We ran DFT (PBEsol) on a neutral Ni vacancy in ScNi2P2 (space group P-3m1) (30-atom cell) and found that its DOS within ~0.4 eV of EF is 0.712 states/eV per atom. When a neutral N vacancy (next to 3 Mo and 3 W) in Ta2W2MoN5 (space group P-6m2) (40-atom cell) is calculated with DFT-LDA, the DOS within ~0.4 eV of EF is 0.330 states/eV per atom. We ran DFT (PBEsol) on the point defect Na_Zr in WC-type zirconium monotelluride (Na doping level: 6.25%) and found that its DOS within ~0.4 eV of EF is 0.457 states/eV per atom. When Rh₃Ni₂ (space group I4/mmm) is calculated with r2SCAN meta-GGA (remark: doubtful: the cells may be in different spin or electronic states, so their differences needn't come from the stated change), the DOS within ~0.4 eV of EF is 1.587 states/eV per atom. When the point defect Pb_Si (4-fold site) in Ca₂Ni₄AlSi₃ (space group C222) (1 of 9 replaced) is calculated with r2SCAN meta-GGA, the DOS within ~0.4 eV of EF is 0.594 states/eV per atom. When the neutral point defect W_Sn (site 2 of 2) in WPd₁₂Sn₃ (space group P4/mmm) (periodic cell with 32 atoms) is calculated with r2SCAN meta-GGA, the DOS within ~0.4 eV of EF is 0.668 states/eV per atom. We ran optPBE-vdW on Ta substituting for Ti in TiNi2Sn (space group Fm-3m) (1 in 8) and found that its DOS within ~0.4 eV of EF is 0.659 states/eV per atom. When the neutral point defect Va_Au in Ba₂AgAuSb₂ (space group P-6m2) (periodic cell with 24 atoms) is calculated with OFR2, the DOS within ~0.4 eV of EF is 0.204 states/eV per atom. We ran r2SCAN+SOC on Cu substituting for Pt in Pt2Sn3 (space group P63/mmc) (8.33% Cu) and found that its DOS within ~0.4 eV of EF is 0.297 states/eV per atom. We ran r2SCAN+D3(BJ)-ATM on the point defect Sr_La (10-fold site) in La₃Pt₂ (space group R-3) (1 of 18 replaced) and found that its DOS within ~0.4 eV of EF is 0.884 states/eV per atom. When the point defect Ni_Pd (site 3 of 3) in HfPd₃Te₇Se (space group P3m1) (1 of 9 replaced) is calculated with DFT (PBEsol), the DOS within ~0.4 eV of EF is 0.440 states/eV per atom. We ran DFT-LDA on the point defect Fe_Pt (site 2 of 5) in VPt₁₂Pd₃ (space group P4/mmm) (Fe doping level: 8.33%) and found that its DOS within ~0.4 eV of EF is 1.135 states/eV per atom, its DOS spin polarization near EF is -8.53 %, its net magnetic moment of the simulation cell (spin only) is 4.676 μB and its maximum local spin moment is 3.153 μB. When Ru substituting for Hf in HfNi2Si2 (space group I4/mmm) (1 in 5) is calculated with HSE12, the DOS within ~0.4 eV of EF is 0.311 states/eV per atom. We ran optB86b-vdW on Ti4AuSbN2 (space group P-6m2) and found that its DOS within ~0.4 eV of EF is 0.732 states/eV per atom. We ran r2SCAN+SOC on the point defect Zr_Nb in 1T-niobium ditelluride (1 of 9 replaced) and found that its DOS within ~0.4 eV of EF is 0.586 states/eV per atom. When In11SnSe12 (space group Cm) is calculated with DFT (PBEsol), the DOS within ~0.4 eV of EF is 0.173 states/eV per atom. We ran optB88-vdW on TaPtSe₂Te₂ (space group P-3m1) and found that its DOS within ~0.4 eV of EF is 0.401 states/eV per atom. We ran GAM on the neutral point defect Xeᵢ in CaScSb (space group P4/nmm) (periodic cell with 24 atoms) and found that its DOS within ~0.4 eV of EF is 0.925 states/eV per atom. When Bi substituting for Fe in Na6FeS4 (space group P63mc) (1 in 4) is calculated with SOGGA, the DOS within ~0.4 eV of EF is 0.271 states/eV per atom, the DOS spin polarization near EF is -85.92 %, the net magnetic moment of the simulation cell (spin only) is 11.02 μB and the maximum local spin moment is 3.059 μB. When the point defect Ga_Si in YRe₄Si₂ (space group P4₂/mnm) (1 of 8 replaced) is calculated with r2SCAN meta-GGA, the DOS within ~0.4 eV of EF is 0.435 states/eV per atom. When the point defect O_P (3-fold site) in VNiP (space group P-62m) (1 of 9 replaced) is calculated with r2SCAN meta-GGA, the DOS within ~0.4 eV of EF is 0.885 states/eV per atom. We ran r2SCAN+SOC on a vanadium dopant on a tantalum site in Ti₂TaSi₆ (space group C222) (1 of 4 replaced) and found that its DOS within ~0.4 eV of EF is 0.307 states/eV per atom. When Pd₁₂CuSn₃ (space group P4/mmm) is calculated with HSEsol, the DOS within ~0.4 eV of EF is 0.472 states/eV per atom. When Al substituting for Ni in NiSi2 (space group I4/mmm) (under -0.75% of biaxial strain in the (001) plane, 1 in 8) is calculated with TPSS, the DOS within ~0.4 eV of EF is 0.312 states/eV per atom. When a neutral Ba vacancy (next to 4 Ba and 4 Sr) in Ba3Sr (space group Cmcm) (32-atom cell) is calculated with r2SCAN meta-GGA, the DOS within ~0.4 eV of EF is 1.502 states/eV per atom. We ran DFT (PBEsol) on Ca₅YAg₃ (space group Amm2) and found that its DOS within ~0.4 eV of EF is 0.905 states/eV per atom and its excess enthalpy over a mechanical mixture of P-62m Ca₂Ag and P-62m Y₂Ag is 40.18 meV/atom. We ran DFT (PBEsol) on the point defect Cu_Zn in Ba₂IrZnN (space group P4/mmm) (Cu doping level: 25%) and found that its DOS within ~0.4 eV of EF is 0.484 states/eV per atom. We ran DFT (PBEsol) on the point defect Sb_Te (site 1 of 4) in Pd₃SeSTe₄ (space group Cm) (1 of 12 replaced) and found that its DOS within ~0.4 eV of EF is 0.450 states/eV per atom. We ran SOGGA on Ti₃Nb₂W₂N₇ (space group P3m1) and found that its DOS within ~0.4 eV of EF is 0.377 states/eV per atom. We ran r2SCAN meta-GGA on the neutral point defect Ca_Al (next to 5 Al, 2 Ca and 5 Ni) in CaNi₅Al₇ (space group Imm2) (periodic cell with 26 atoms) and found that its DOS within ~0.4 eV of EF is 0.454 states/eV per atom. When Ag₁₀FeCu₅ (space group P4mm) (middle dopant–dopant configuration) is calculated with DFT-LDA, the DOS within ~0.4 eV of EF is 0.460 states/eV per atom, the DOS spin polarization near EF is -38.97 %, the net magnetic moment of the simulation cell (spin only) is 5.444 μB and the maximum local spin moment is 2.866 μB. When La substituting for Ca in CaRhF6 (space group R-3) (1 in 4) is calculated with DFT (PBEsol), the DOS within ~0.4 eV of EF is 0.647 states/eV per atom, the DOS spin polarization near EF is -47.00 %, the net magnetic moment of the simulation cell (spin only) is 3 μB and the maximum local spin moment is 0.540 μB.